Computed values

When SrPdMnGe2 [I-4m2] is calculated with DFT (PBEsol) (remark: without LO-TO splitting), the highest-frequency Γ mode without LO–TO splitting is 233 1/cm.
We ran DFT (PBEsol) on Sc2CuGa2 [P4/mbm] (remark: without LO-TO splitting) and found that its highest-frequency Γ mode without LO–TO splitting is 290 1/cm.
We ran PET-OMAD-S (machine-learned potential) on Nb5WMo4 [P4/mmm] (remark: without LO-TO splitting) and found that its highest-frequency Γ mode without LO–TO splitting is 246 1/cm.
We ran DFT (PBEsol) on Hf5Zn [Cmmm] (remark: without LO-TO splitting) and found that its highest-frequency Γ mode without LO–TO splitting is 148 1/cm.
When Tl2MnGeCl6 [R-3] is calculated with PET-OMat-S (machine-learned potential) (remark: not the ground state; without LO-TO splitting), the highest-frequency Γ mode without LO–TO splitting is 251 1/cm.
We ran DFT (PBEsol) on SrCo4Ge6 [I-42m] (remark: without LO-TO splitting) and found that its highest-frequency Γ mode without LO–TO splitting is 342 1/cm.
When Cd3Zn2SeTe4 [R3m] is calculated with Stillinger-Weber (force field) (remark: without LO-TO splitting), the highest-frequency Γ mode without LO–TO splitting is 267 1/cm.
When CaPtGe [P21/c] is calculated with DFT (PBEsol) (remark: without LO-TO splitting), the highest-frequency Γ mode without LO–TO splitting is 262 1/cm.
When Au3In5Sb [Imm2] is calculated with DFT (PBEsol) (remark: without LO-TO splitting), the highest-frequency Γ mode without LO–TO splitting is 145 1/cm.
When Ni5In3Sn2 [Cmcm] is calculated with PET-OMat-S (machine-learned potential) (remark: without LO-TO splitting), the highest-frequency Γ mode without LO–TO splitting is 229 1/cm.
When Na2CdGeO4 [I-4] is calculated with DFT (r2SCAN) (remark: without LO-TO splitting), the highest-frequency Γ mode without LO–TO splitting is 740 1/cm.
When HfTiMoNi [P4mm] is calculated with PET-OMat-S (machine-learned potential) (remark: without LO-TO splitting), the highest-frequency Γ mode without LO–TO splitting is 264 1/cm.
When Ti3AlO [Cmcm] is calculated with DFT (PBEsol) (remark: without LO-TO splitting), the highest-frequency Γ mode without LO–TO splitting is 544 1/cm.
When Cd3Hg2STe4 [R3m] is calculated with Stillinger-Weber (force field) (remark: without LO-TO splitting), the highest-frequency Γ mode without LO–TO splitting is 329 1/cm.
When Zr3Se2 [I4/mmm] is calculated with PET-MAD-S 1.6 (machine-learned potential) (remark: without LO-TO splitting), the highest-frequency Γ mode without LO–TO splitting is 215 1/cm.
When Pd2CuIn [I4/mmm] is calculated with DFT (PBEsol) (remark: without LO-TO splitting), the highest-frequency Γ mode without LO–TO splitting is 208 1/cm.
We ran PET-MAD-S 1.6 (machine-learned potential) on Sr2Pt2InSn3 [Cm] (remark: without LO-TO splitting) and found that its highest-frequency Γ mode without LO–TO splitting is 156 1/cm.
We ran DFT (PBEsol) on Fe2CoNi3 [P-3m1] (remark: without LO-TO splitting) and found that its highest-frequency Γ mode without LO–TO splitting is 296 1/cm.
We ran DFT (PBEsol) on Cs5HF4 [I4/m] (remark: without LO-TO splitting) and found that its highest-frequency Γ mode without LO–TO splitting is 558 1/cm.
When Co2GaGe2 [P-3m1] is calculated with DFT (PBEsol) (remark: without LO-TO splitting), the highest-frequency Γ mode without LO–TO splitting is 308 1/cm.
When Mg4IrPtIn2 [P-6m2] is calculated with DFT (PBEsol) (remark: without LO-TO splitting), the highest-frequency Γ mode without LO–TO splitting is 308 1/cm.
When V6Mo [C2/m] is calculated with PET-MAD-S 1.6 (machine-learned potential) (remark: without LO-TO splitting), the highest-frequency Γ mode without LO–TO splitting is 251 1/cm.
We ran DFT (PBEsol) on Mg2Sc2Ir4B [I4/mmm] (remark: without LO-TO splitting) and found that its highest-frequency Γ mode without LO–TO splitting is 680 1/cm.
When CoPd5 [Cmmm] is calculated with PET-OMat-S (machine-learned potential) (remark: without LO-TO splitting), the highest-frequency Γ mode without LO–TO splitting is 211 1/cm.
When SrPtGa [P-6m2] is calculated with PET-OMAD-S (machine-learned potential) (remark: without LO-TO splitting), the highest-frequency Γ mode without LO–TO splitting is 210 1/cm.
We ran MACE-MPA-0 (machine-learned potential) on CoNi2 [C2/c] (remark: without LO-TO splitting) and found that its highest-frequency Γ mode without LO–TO splitting is 272 1/cm.
We ran rVV10 on HfPt3S8 [C2/m] (remark: without LO-TO splitting) and found that its highest-frequency Γ mode without LO–TO splitting is 338 1/cm.
When Ta3Ru4Al [P4/mmm] is calculated with DFT (PBEsol) (remark: without LO-TO splitting), the highest-frequency Γ mode without LO–TO splitting is 358 1/cm.
When Sn6SSe5 [C2/m] is calculated with DFT (PBEsol) (remark: without LO-TO splitting), the highest-frequency Γ mode without LO–TO splitting is 159 1/cm.
We ran SevenNet-l3i5 (machine-learned potential) on YCo2Zn [R3m] (remark: without LO-TO splitting) and found that its highest-frequency Γ mode without LO–TO splitting is 252 1/cm.
When VIr2Al8 [Immm] is calculated with DFT (PBEsol) (remark: without LO-TO splitting), the highest-frequency Γ mode without LO–TO splitting is 394 1/cm.
We ran MACE-MPA-0 (machine-learned potential) on Zr2VN2 [C2/m] (remark: without LO-TO splitting) and found that its highest-frequency Γ mode without LO–TO splitting is 547 1/cm.